Computed values

Compound, Space group, Method, Remark, Energy of mixing from Ba2Cu and Ba2Au in the I4/mmm structure [meV/atom]
Ba₈CuAu₃, "C2/m, #12", HSEsol+SOC, doubtful: it includes the strain energy of another functional's geometry, -2.691